DFT results

amorphous In-Ga-Zn-O (In:Ga:Zn = 4:2:3), O atom (bonded to 2 In and 2 Zn at 1.97 to 2.15 Å), defect-free, melt-quenched sample 6 by HSE06 on r2SCAN geometries (remark: such values missed their lab check; a learned potential made the glass) => ¹⁷O NMR quadrupolar coupling parameter C_Q 1.83 MHz
wurtzite Al0.75Sc0.25N with 8.33% Y on the cation sublattice, (0001) film, -1% biaxial strain, Al32Sc12Y4N48 SQS cell, homogeneous polarization switching via the h-BN-like structure by r2SCAN+rVV10 (remark: not checked against measurements) => polarization switching barrier 343.6 meV per formula unit, energy of the switched state relative to the initial state, with the dopant sites unchanged 14.9 meV per formula unit
α-AlF3(11-20), reaction Al(hfac)2* + F* → Al vacancy + AlF(hfac)2(g) at a top Al atom (originally bonded to 5 F), 1.39 nm² cell by r2SCAN+rVV10 (remark: not checked against measurements; a state may be metastable) => energy to desorb the etch product 5.11 eV
aqueous oxidation of the Si-Si bond of SiH3-SiH3 (a cluster model of silicon) by H2O2, stepwise oxidative pathway, 1 M etchant, 3 added explicit waters by ωB97M-V/C-PCM//B3LYP-D4 (remark: this method missed its lab check) => G_rel of the reactant complex (RC) at 25 °C, with the infinitely separated reactants set to zero 31.1 kJ/mol, G(TS1) − ΣG(isolated reactants) at 25 °C (Si–O bond formation and 2 H transfers) 112.1 kJ/mol, Gibbs free energy of the intermediate (adduct) relative to the separated reactants at 25 °C 112.6 kJ/mol, TS2 free energy relative to the sum of the isolated reactants (Si-O forms as Si-Si and O-O break with H transfer, T = 25 °C) 144.6 kJ/mol, relative Gibbs energy of the post-reaction complex (25 °C, separated reactants as zero) -474.7 kJ/mol